Computed values

HSE06 hybrid DFT run on h-BN (P63/mmc), vacancy of B, at the measured lattice, charge 0, spin 1/2, about C2v symmetry, nucleus: N with 3 B at 1.45 to 1.46 Å, 4.42 Å from the atom with the most spin, mean of 2 alike (remark: may be spin-contaminated) finished: isotropic part of the nitrogen-14 hyperfine tensor = -11.6 MHz, ¹⁴N anisotropic hyperfine constant b (A∥ = a + 2b) = -2.48 MHz, ¹⁴N quadrupole coupling constant e²qQ/h = 0.47 MHz, EFG asymmetry parameter η = 0.78, atomic spin population (Voronoi partitioning) = -0.039 electrons, site-projected net spin of s character (PAW sphere) = -0.004 electrons
PBEsol on HSE06 geometries run on β-N4Si3 (P63/m), Ag-for-Si substitution, charge 0, spin 3/2, about Cs symmetry, nucleus: N with 2 Si at 1.67 to 1.68 Å and 1 Ag at 2.01 Å, 3.35 Å from the atom with the most spin, mean of 2 alike finished: isotropic part of the nitrogen-14 hyperfine tensor = 4.87 MHz, ¹⁴N anisotropic hyperfine constant b (A∥ = a + 2b) = 2.62 MHz, ¹⁴N quadrupole coupling constant e²qQ/h = -1.75 MHz, atomic spin population (Voronoi partitioning) = 0.281 electrons
DD-PBE0 on HSE06 geometries run on hexagonal GaN, complex formed by a vacancy on the Ga sublattice and a Sn-for-Ga substitution, charge +1, spin 3/2, about Cs symmetry, nucleus: N with 3 Ga at 1.93 to 1.95 Å, 3.63 Å from the atom with the most spin (remark: the ground state is unsure) finished: isotropic part of the nitrogen-14 hyperfine tensor = 10.7 MHz, ¹⁴N anisotropic hyperfine constant b (A∥ = a + 2b) = 12.6 MHz, ¹⁴N quadrupole coupling constant e²qQ/h = 4.06 MHz, atomic spin population (Voronoi partitioning) = 0.830 electrons
PBEsol on HSE06 geometries run on wurtzite AlN (P63mc), Hf on Al's site next to Sc on Al's site, charge 0, spin 1/2, about C1 symmetry, nucleus: N with 3 Al at 1.87 to 1.90 Å and 1 Hf at 2.09 Å, 4.88 Å from the atom with the most spin finished: isotropic part of the nitrogen-14 hyperfine tensor = 9.85 MHz, ¹⁴N anisotropic hyperfine constant b (A∥ = a + 2b) = 1.38 MHz, ¹⁴N quadrupole coupling constant e²qQ/h = -0.83 MHz, atomic spin population (Voronoi partitioning) = 0.032 electrons